According to DFT (PBEsol), La substituting for Sc in ScAgP2S6 (space group P-31c) (1 in 4) (remark: doubtful: it includes the strain energy of another functional's geometry) has a ΔE_sub of 0.14 eV.
At the PET-OMat-S (machine-learned potential) level, a Pt-for-Ir substitution in IrCuAl4 (space group #166) (1 in every 4 substituted) shows a ΔE_sub of -0.51 eV.
At the SevenNet-l3i5 (machine-learned potential) level, an Al-for-Se substitution in K2CdSe2O6 (space group #166) (1 in every 8 substituted) shows a ΔE_sub of -2.55 eV.
According to DFT (PBEsol), a Zn-for-In substitution in Zr2InN MAX phase (1 in every 8 substituted) has a ΔE_sub of 0.56 eV.
At the PET-OMat-S (machine-learned potential) level, a P-for-Si substitution (site 3 of 3) in Si3C (space group #44) (1 in every 24 substituted) shows a ΔE_sub of 0.83 eV.
According to DFT (r2SCAN), an As-for-C substitution in Si5C (space group #119) (1 in every 5 substituted) has a ΔE_sub of -1.75 eV.
According to DFT (r2SCAN), a Li-for-Mg substitution (site 2 of 2) in Mg2Cd3Te5 (space group #8) (1 in every 6 substituted) has a ΔE_sub of 1.11 eV.
According to DFT (r2SCAN), Cd substituting for Na (site 2 of 3) in Na2TaO3 (space group C2/m) (1 in 12) has a ΔE_sub of 3.90 eV.
According to DFT (PBEsol), a Zn-for-Ga substitution in GaAl3As3Bi (space group #160) (1 in every 4 substituted) has a ΔE_sub of 0.09 eV.
At the DFT (PBEsol) level, a Cl-for-O substitution (site 3 of 4) in LaAgHf2O6 (space group #31) (1 in every 24 substituted) (remark: doubtful: it includes the strain energy of another functional's geometry) shows a ΔE_sub of 4.47 eV.
At the DFT (LDA) level, an As-for-Sn substitution in SnGe7 (space group #8) (1 in every 4 substituted) shows a ΔE_sub of 0.14 eV.
According to vdW-DF-cx, a Pt-for-Cu substitution in MgCuAs (space group #129) (1 in every 8 substituted) (remark: doubtful: it includes the strain energy of another functional's geometry) has a ΔE_sub of -0.41 eV.
According to r²SCAN+rVV10, a F-for-O substitution in Ga2O3 (space group #206) (1 in every 24 substituted) (remark: doubtful) has a ΔE_sub of 1.13 eV.
According to PET-MAD-S 1.6 (machine-learned potential), Al substituting for Si in ZnSiN2 (space group R3m) (1 in 7) has a ΔE_sub of -0.59 eV.
According to DFT (PBE), an In-for-Cd substitution in CdHg2S3 (space group #156) (1 in every 4 substituted) (remark: doubtful) has a ΔE_sub of 0.26 eV.
According to MACE-MPA-0+D3(BJ) (machine-learned potential), a Te-for-S substitution in In2SeS (space group #160) (1 in every 7 substituted) has a ΔE_sub of 0.65 eV.